hercynite (FeAl2O4), -2% [110] uniaxial strain by GGA-PBE (remark: doubtful: the average over energy may be far from the value at the Fermi level itself, and can even change the other way) => density of states within about 0.4 eV of the Fermi level 0.393 states/eV per atom
VNbC2 (P-6) by r2SCAN meta-GGA => density of states within about 0.4 eV of the Fermi level 0.434 states/eV per atom
ordered Mg0.5Cd0.5C6 (P6/mmm), at 5 GPa by GGA-PBE (remark: doubtful) => density of states within about 0.4 eV of the Fermi level 0.144 states/eV per atom
In2Al4N3Sb3 (P3m1) by rVV10 => density of states within about 0.4 eV of the Fermi level 0.280 states/eV per atom
TaNbO4 (Pmmm), at 9 GPa by r2SCAN meta-GGA => density of states within about 0.4 eV of the Fermi level 0.368 states/eV per atom
Ti3CrMo2N6 (P-6), biaxially strained by +1.5% in the (0001) plane, cell otherwise fixed by GGA-PBEsol => density of states within about 0.4 eV of the Fermi level 0.321 states/eV per atom, spin polarisation near the Fermi level 23.72 %, largest spin moment on one atom 0.614 μB, energy relative to the unstrained cell 9.142 meV/atom, mean in-plane stress, positive in tension 9.813 GPa
NbW3S7Se (Cm), +1% [100] uniaxial strain by PBE+D3(BJ) => density of states within about 0.4 eV of the Fermi level 0.238 states/eV per atom, energy relative to the unstrained cell 0.240 meV/atom, uniaxial stress, positive in tension 0.608 GPa
MnTe2 (Pa-3), biaxially strained by +3% in the (110) plane, cell otherwise fixed by LAK => density of states within about 0.4 eV of the Fermi level 0.581 states/eV per atom, spin polarisation near the Fermi level 2.80 %, largest spin moment on one atom 4.070 μB [experiment: unstrained MnTe2 (cubic, Pa-3): ordered moment = 5 μB (for Mn, 4.2 K)]
HfIr3Rh3As4 (Amm2), +1% isotropic strain within the (100) plane by r2SCAN meta-GGA => density of states within about 0.4 eV of the Fermi level 0.480 states/eV per atom
Au4Ag5Sn3 (P3m1), with the lattice vectors of Ni4Ag5Sn3 by GGA-PBE => density of states within about 0.4 eV of the Fermi level 0.207 states/eV per atom
HfTi2Ta3N6 (Pmm2), +1.5% uniaxial strain along [001], other dimensions held by GGA-PBE => density of states within about 0.4 eV of the Fermi level 0.426 states/eV per atom, energy relative to the unstrained cell 3.484 meV/atom, uniaxial stress, positive in tension 6.660 GPa
PdAu4Cu3Sn4 (C2/m) by GGA-PBE => density of states within about 0.4 eV of the Fermi level 0.350 states/eV per atom
PdNi2 (Immm), FM by r2SCAN meta-GGA => density of states within about 0.4 eV of the Fermi level 1.195 states/eV per atom, spin polarisation near the Fermi level -76.39 %, largest spin moment on one atom 0.865 μB
Pb2Ge2SSe7 (Cm) by vdW-DF-cx => density of states within about 0.4 eV of the Fermi level 0.344 states/eV per atom
ZrSSe (P3m1), with the lattice vectors of MoSSe by PBE+D3(BJ) => density of states within about 0.4 eV of the Fermi level 0.650 states/eV per atom
Co3S4 (Fd-3m), +1.5% isotropic strain within the (110) plane by GGA-PBEsol => density of states within about 0.4 eV of the Fermi level 0.694 states/eV per atom